Calculated properties

formula, system, method, remark, 10 eV total electron ionisation (EI) cross-section [Å²], 12 eV total electron ionisation (EI) cross-section [Å²], 15 eV total electron ionisation (EI) cross-section [Å²], 20 eV total electron ionisation (EI) cross-section [Å²], 30 eV total electron ionisation (EI) cross-section [Å²], 50 eV total electron ionisation (EI) cross-section [Å²]
gaseous GeMeF2, name: difluoro(methyl)germanium, binary-encounter-Bethe (BEB) theory on G0W0 levels//ωB97X-D3(BJ), not checked against measurements, 0.0232, 0.166, 0.493, 2.09, 4.75, 7.26
gaseous Mg(vinyl)2, name: divinylmagnesium, binary-encounter-Bethe (BEB) theory on G0W0 levels//ωB97X-D3(BJ), not checked against measurements, 0.168, 1.37, 3.28, 6.53, 10.8, 13.7
gaseous SiH2(vinyl), name: dihydrido(vinyl)silicon, binary-encounter-Bethe (BEB) theory on G0W0 levels//ωB97X-D3(BJ), not checked against measurements, 0.318, 0.769, 2.05, 4.33, 7.44, 9.52
gaseous PtCl, name: platinum monochloride, binary-encounter-Bethe (BEB) theory on G0W0 levels//ωB97X-D3(BJ), not checked against measurements, 0.110, 0.999, 2.85, 5.47, 8.61, 10.9
gaseous AlMe2(NMe2), name: (dimethylamido)dimethylaluminium, binary-encounter-Bethe (BEB) theory on G0W0 levels//ωB97X-D3(BJ), not checked against measurements, 0.267, 0.964, 2.84, 7.20, 13.2, 17.8
gaseous HfCp2H2, name: bis(cyclopentadienyl)dihydridohafnium, binary-encounter-Bethe (BEB) theory on G0W0 levels//ωB97X-D3(BJ), not checked against measurements, 0.701, 2.83, 6.44, 12.9, 21.9, 28.7
gaseous Hf(OMe)4(PMe3), name: tetramethoxo(trimethylphosphine)hafnium, binary-encounter-Bethe (BEB) theory on G0W0 levels//ωB97X-D3(BJ), not checked against measurements, 0.310, 2.04, 5.54, 14.1, 26.3, 36.4
gaseous TeI3, name: tellurium triiodide, binary-encounter-Bethe (BEB) theory on G0W0 levels//ωB97X-D3(BJ), not checked against measurements, 0.712, 3.49, 8.14, 13.8, 20.0, 22.8
gaseous MoCl2(CO)2, name: dicarbonyldichloromolybdenum, binary-encounter-Bethe (BEB) theory on G0W0 levels//ωB97X-D3(BJ), not checked against measurements, 0.228, 0.780, 2.86, 6.69, 12.3, 16.8
gaseous WF3(NH2), name: amidotrifluorotungsten, binary-encounter-Bethe (BEB) theory on G0W0 levels//ωB97X-D3(BJ), not checked against measurements, 0.221, 0.587, 1.28, 3.18, 6.43, 9.50
gaseous MnI3, name: manganese triiodide, binary-encounter-Bethe (BEB) theory on G0W0 levels//ωB97X-D3(BJ), not checked against measurements; spin-contaminated, 0.249, 2.27, 6.04, 10.8, 16.4, 19.5
gaseous SbHBr2, name: dibromohydridoantimony, binary-encounter-Bethe (BEB) theory on G0W0 levels//ωB97X-D3(BJ), not checked against measurements, 0.0312, 0.949, 3.53, 7.17, 11.4, 13.8